Li2PtSb (F-43m) / PET-OMAD-S (machine-learned potential) / bulk modulus B_0 84 GPa
V3P (Pm-3n) / HSE06 / bulk modulus B_0 238 GPa